Calculated properties

compound & case & theory & remark & dissociation energy at 0 K [eV] \\
\hline
loss of NC4H8 from gas-phase SiH3(NC4H8)⁺ to form SiH3⁺ & ligand: pyrrolidino & ωB97M-V//ωB97X-D3(BJ) & not checked against measurements & 4.02 \\
gas-phase dissociation ZnMe(OPh)⁻ → ZnMe⁻ + OPh & - & ωB97M-V//ωB97X-D3(BJ) & not checked against measurements & 2.59 \\
the gas-phase dissociation MgBr(OH)⁻ → MgBr + OH⁻ & - & ωB97M-V//ωB97X-D3(BJ) & not checked against measurements & 3.55 \\
OH⁺ formation by elimination of neutral Se(OH) from gas-phase Se(OH)2⁺ & - & ωB97M-V//ωB97X-D3(BJ) & not checked against measurements & 7.07 \\
CH2I⁺ formation by elimination of neutral CF3 from gas-phase CF3CH2I⁺ & parent molecule: 1,1,1-trifluoro-2-iodoethane & ωB97M-V//ωB97X-D3(BJ) & not checked against measurements & 2.78 \\
gas-phase dissociation La(iPrCp)3⁺ (rearranged) → La(iPrCp)2 + iPrCp⁺ (rearranged) & - & ωB97M-V//ωB97X-D3(BJ) & not checked against measurements & 4.53 \\
loss of H⁻ from gaseous WHF2⁻ to give WF2 & - & ωB97M-V//ωB97X-D3(BJ) & not checked against measurements; a ground state's spin is unsure & 2.84 \\
NbCl⁺ → Cl⁺ + Nb (gas phase) & - & ωB97M-V//ωB97X-D3(BJ) & not checked against measurements & 10.35 \\
loss of Cl⁻ from gaseous TaF2Cl3⁻ to give TaF2Cl2 & - & ωB97M-V//ωB97X-D3(BJ) & not checked against measurements & 2.79 \\
decomposition of gaseous C2F5CH2OH⁻ (loosely associated fragments) into neutral CF3CF2CH2O and the H⁻ anion & parent molecule: 2,2,3,3,3-pentafluoro-1-propanol & ωB97M-V//ωB97X-D3(BJ) & not checked against measurements & 3.92 \\
loss of Cl⁻ from gaseous WClBr2⁻ to give WBr2 & - & ωB97M-V//ωB97X-D3(BJ) & not checked against measurements & 2.89 \\
loss of CF3 from gas-phase C3F6⁺ to form C2F3⁺ & parent molecule: hexafluoropropene & ωB97M-V//ωB97X-D3(BJ) & not checked against measurements; a ground state's spin is unsure & 4.36 \\